{"formula": "ZnF2(110)", "case": "top Zn atom (originally bonded to 5 F) carrying 1 OiPr (the surface has 1 F fewer), 1.65 nm² cell", "xc": "r2SCAN+rVV10", "Bader partial charge on the zinc atom [e]": 1.47, "total Bader charge on the ligands [e]": -0.54, "displacement of the Zn atom away from the surface [Å]": 0.02, "length of the shortest bond between Zn and a surface atom [Å]": 1.97, "residual coordination number of the Zn atom to the surface": 4}